First-principles data

clean GaAs(001)-β2(2×4), neutral Se atom on As's site, 2.55 nm² cell | HSE06-D3(BJ)//r2SCAN+rVV10 (remark: r2SCAN+rVV10 missed its lab check; includes a rearrangement of the surface; the reference has a trapped carrier, so it depends on that one's depth) | segregation energy from the seventh atomic layer to the third atomic layer (a fourfold site) (negative if favourable): -0.40 eV | segregation energy from the seventh atomic layer to the third atomic layer (a threefold site next to one anion) (negative if favourable): -1.07 eV